Calculated properties

Si, platinum in an interstitial position (Ptᵢ), neutral charge state
functional: r2SCAN + T-matrix and Boltzmann transport
remark: this method missed its lab check; rough, as it's largely extrapolated to long waves; rough, as an atom is too loosely held to be harmonic
lattice thermal conductivity at 300 K for a defect concentration of 1 × 10²¹ cm⁻³: 12.1 W/mK

4H-SiC [P6₃mc, #186], gold incorporated on the silicon sublattice (Au(Si)), 4H phase, Si h-site, charge q = 0, 3 unpaired spins, defect density 1e20 cm⁻³
functional: PBEsol (partly with r2SCAN force constants) + T-matrix and Boltzmann transport
remark: the same calculation in r2SCAN missed its lab check; leaves out scattering by the defect's spin or reorientation; from a small supercell, whose images affect the defect strongly
300 K lattice thermal conductivity k_⊥c: 135 W/mK
κ_L ∥ c at 300 K: 120 W/mK